formula  space group  case  theory  remark  result
beta-Ga2O3  C2/m  Li on Ga's site next to Sn on Ga's site, charge +1, spin 1, on the Ga site with 4 O at a mean 1.84 Å and the Ga site with 6 O at a mean 2.00 Å, about Cs symmetry, nucleus: Li with 4 O at 1.83 to 1.93 Å, part of the defect, 1.93 Å from the atom with the most spin  PBEsol on HSE06 geometries  -  isotropic ⁷Li hyperfine coupling a -2.52 MHz; axial ⁷Li hyperfine coupling b (A∥ = a + 2b) -0.80 MHz; quadrupole coupling eQVzz/h of ⁷Li 0.18 MHz; net spin on the atom (in its Voronoi cell) -0.006 electrons
amorphous SiO2 with 4.1 OH per nm²  -  surface O atom (bonded to Si, and to Mo of the adsorbate; level with the adsorbate-free surface's top heavy atom) beside the adsorbed product of the step O-H* + O-MoCl4* → (O)2MoCl3* + HCl (earlier: MoCl5 binds at O-H and loses Cl as HCl), coverage 0.69 per nm²  r²SCAN ΔSCF on r²SCAN+rVV10 geometries  its lab check passed, but had no case like this; one small patch, and a learned potential made the glass; the surface is metastable, as it has a lower form; the product may have lower forms  core-level O 1s binding energy (from the vacuum level of the adsorbate-free surface, calibrated to one measured line) 538.74 eV; core-level O 1s binding-energy shift (relative to the substrate's own line) 0.53 eV; initial-state part of the O 1s shift (relative to the substrate's own line) 1.71 eV; final-state (screening) part of the O 1s shift (relative to the substrate's own line) -1.18 eV
m-zirconium oxide  -  Si_Zr–Ta_Zr pair, spin-1/2 center with charge 0 and roughly C1 symmetry  PBEsol on HSE06 geometries  this charge is never the stable one  net spin on all the O atoms 0.35 electrons; net spin on all the Si atoms 0.56 electrons; net spin on all the Ta atoms 0.01 electrons; net spin on all the Zr atoms 0.07 electrons
amorphous-phase GeS2  -  reaction Ge-S + H2S → Ge-SH + H-S of one molecule with one Ge-S bond, reaction at the bond whose TS lies lowest of those examined  rev-vdW-DF2 on r²SCAN+rVV10 geometries  barely checked against measurements; a learned potential made the glass; probably about 0.2 eV too low, to judge by coupled cluster on molecules; the attacked bond doesn't fully break  activation barrier (from the molecule's lowest state beside the bond) 0.78 eV
Hf0.5Zr0.5O2 in the tetragonal P42/nmc structure with Y replacing 6.25% of the cations and H replacing 3.12% of the anions  -  fully relaxed, single Hf15Zr15Y2O62H2 SQS  r²SCAN+rVV10  -  effective coordination number of Y 7.6; mean bond length of Y 2.294 Å; effective coordination number of Hf 6.4; mean bond length of Hf 2.131 Å; effective coordination number of Zr 6.9; mean bond length of Zr 2.157 Å
zinc blende AlN co-doped with 16.7% Sr and 16.7% Hf on the cation sites  -  fully relaxed, single Al32Sr8Hf8N48 SQS  r²SCAN+rVV10  -  effective coordination number of Al 3.9; mean bond length of Al 1.915 Å; effective coordination number of Hf 4.0; mean bond length of Hf 2.060 Å; effective coordination number of Sr 4.0; mean bond length of Sr 2.419 Å
second transition state in the aqueous oxidation of the Si-C bond of SiF3-CH2SiH3 (a cluster model of SiC or SiCO) by peracetic acid  -  3 further explicit waters, etchant at 1 mol/L, multistep oxidation; at this point: C-O forms, Si-C breaks and O-O breaks  ωB97M-V/SMD//B3LYP-D4  probably too high, as this functional overestimates saddles with a long O-O bond  Si-C Wiberg bond order (bond to the leaving group) 0.48; intrinsic atomic orbital charge on the central Si 1.90 e; intrinsic atomic orbital charge on the leaving C -1.00 e
In-Ga-Zn oxide (amorphous, 1:4:1 metal atomic ratio)  -  O atom (neighbours Ga at 1.90 Å (which has 5 O), Zn at 1.99 Å (3 O), In at 2.20 Å (5 O), In at 2.22 Å (5 O); 2.56 Å from the defect) at interstitial H (charge -1; as H on metal; nearest metals Zn at 1.8 Å, In at 1.9 Å, Ga at 2.9 Å, Zn at 2.9 Å and In at 3.1 Å)  LAK on r²SCAN geometries  such values missed their lab check; a learned potential made the glass; usually not the lowest form at this charge  quadrupole coupling C_Q of ¹⁷O 2.87 MHz; field-gradient asymmetry η 0.50
F(ads) on the Mo (111) facet  -  5 F adatoms per cell (9.7 nm⁻²), the most weakly bound one in its preferred site while the rest remain adsorbed  rev-vdW-DF2  -  height of F above the clean surface's top atoms 1.29 Å; distance from F to the nearest Mo 2.10 Å; distance from F to the nearest other F of the layer 3.01 Å; Bader charge of F -0.66 e
hexagonal GaN (P63mc) with Hg substituting for 6.25% of the Ga atoms (2.7×10²¹ cm⁻³)  -  non-SOC calculation, ordered array of neutral impurities, host at its undoped r2SCAN lattice constants  r²SCAN  not checked against measurements; the valence band edge is ill-defined  calculated mean energy of the lowest minority-spin impurity band in the gap (above the valence band edge) 0.07 eV; calculated bottom of the lowest minority-spin impurity band in the gap (above the valence band edge) -0.17 eV; calculated top of the lowest minority-spin impurity band in the gap (above the valence band edge) 0.85 eV; filling of the lowest minority-spin impurity band in the gap 85 %; share on Hg of the lowest minority-spin impurity band in the gap 18 %; share on Hg's neighbors of the lowest minority-spin impurity band in the gap 47 %
near-interface V_Si in a SiO2/Si0.5Ge0.5(001) stack (Si0.5Ge0.5 strained to Si)  -  0.9 Å into the Si0.5Ge0.5 from interface 1, at a site bonded to 1 Ge + 2 O + 1 Si, Fermi level at the VBM of Si0.5Ge0.5, against Si  HISS  one site in one model; not checked against measurements  formation energy (charge -2) 4.12 eV
elementary step RuCl4* → RuCl3* + Cl* on CO-covered Ru(0001) with 7.9 preadsorbed CO per nm²  -  periodic surface cell of 1.02 square nanometres  optB88-vdW//rev-vdW-DF2  the same calculation in rev-vdW-DF2 missed its lab check on clean surfaces' barriers  activation barrier from the adsorbed reactant 0.27 eV; energy of the transition state relative to the gas-phase reactant -3.58 eV; energy of the transition state less that on the clean surface, both relative to the gas 2.19 eV